Computed values

Mn6CN2 (space group P-31m), S incorporated on the N sublattice, 1 in 6
functional: HSE06 hybrid DFT
remark: doubtful: it includes the strain energy of another functional's geometry
substitution energy E_sub: 0.27 eV

Mo3VNb (space group C2/c), Fe incorporated on the Mo sublattice (next to 7 Mo, 6 Nb and 1 V), 1 in 18
functional: HSE06 hybrid DFT
remark: doubtful: it includes the strain energy of another functional's geometry
substitution energy E_sub: 2.21 eV

AlHf4C3 (space group P63/mmc)
functional: DFT-LDA
remark: doubtful: it includes the strain energy of another functional's geometry
E_f: -0.90 eV atom⁻¹

Ga3As2Sb(110) (space group Cmc21), 12.1 Å film
functional: r2SCAN+rVV10
ionization potential (IP): 5.06 eV